formula	case	method	remark	result
amorphous SiO2 with 2.1 OSiMe3 and 2.1 OH per nm²	band of the rock of CH3 bonded to Si (mixed with the antisymmetric Si-C stretch of CH3 bonded to Si; the 2nd highest in wavenumber of 3 such; 6 modes per cell), 1.5 nm² cell	rev-vdW-DF2	such values missed their lab check in r2SCAN+rVV10; one small patch, and a learned potential made the glass	harmonic band position averaged over modes with intensities as weights 750 cm-1
4H-SiC	C$_{i}$–Ga$_{Si}$ complex, 4H polytype, charge -1, Cs symmetry, local vibrational mode: the 2nd highest of 2, in a phonon gap	r2SCAN	its lab check passed, but had no case like this	wave number within the harmonic approximation 657 cm-1; ω$_{harm}$ (¹²C → ¹³C at the defect's C) 654 cm-1